Calculated properties

La₆Co₂N [C2/m] / DFT-PBEsol / mean density of states in a window of roughly ±0.2 eV centred on E_F 1.057 states/eV per atom
L12 TaIr3 [Pm-3m], Nb substituting for Ta, 1 in 8 / DFT-r2SCAN / unit cell dimension a 3.905 Å / mean dopant–neighbour distance over the 12 closest atoms 2.760 Å / volume change per atom -0.010 %